Crystal, Case, Theory, Remark, NQCC C_Q for ¹⁷O [MHz], η_Q
a-InGaZnO₄ at a low density of 4.75 g/cm³, "O atom (bonded to 2 In and 1 Ga; 2.91 Å from the defect) at interstitial H (charge -1; as a hydroxyl; nearest metals Zn at 2.6 Å, In at 2.8 Å, In at 2.8 Å, Zn at 2.9 Å and Zn at 3.1 Å)", r2SCAN, "such values missed their lab check; a learned potential made the glass; it may ionize in a larger cell; metals trap two of the electrons, and in HSE06 such forms are almost never as stable as charge +1", 4.31, 0.55